Simulation summary

| Crystal | Space group | Case | Theory | Remark | Result |
|---|---|---|---|---|---|
| WAu | Pm-3m, no. 221 | - | EAM (force field) | - | average volume per atom 17.0 A^3/atom |
| Ga5InAsSb5 | Pmm2, no. 25 | - | PET-OMat-S (machine-learned potential) | - | average volume per atom 30.0 A^3/atom |
| AlIn | P-6m2, no. 187 | - | PET-MAD-S 1.6 (machine-learned potential) | - | E_f 0.22 eV per atom |
| InAlN2 | P3m1 | +1% uniaxial strain along [0001], other dimensions held | GGA-PBEsol | doubtful | average electronic part of the relative permittivity 6.551 |